DFT results

compound & space group & functional & remark & result \\
\hline
ordered Si$_{0.5}$Ge$_{0.1}$Sn$_{0.4}$ & I-4m2, tetragonal & PBEsol & without LO-TO splitting & top optical phonon 361 cm-1 \\
TiBC & P6$_3$/mmc, hexagonal & PBEsol & - & lowest optical phonon at the zone centre (negative if imaginary) 177.4 cm⁻¹; resistivity from phonons at 300 K (in the basal plane) 25.48 μΩ cm; resistivity from phonons at 300 K (along c) 23.06 μΩ cm; electron-phonon coupling constant λ 1.280; electrons' mean free path at 300 K 2.721 nm \\